Computed values

crystal, space group, method, result
ZrHfC, "C2/m, no. 12", r²SCAN, work of adhesion on sapphire(0001) (r2SCAN) 1.10 J/m2
GaNi16La2, "R3m, no. 160", r²SCAN, work of adhesion on sapphire(0001) (r2SCAN) 1.78 J/m2; W_adh/(2γ_film) on a sapphire(0001) substrate calculated with r²SCAN 0.47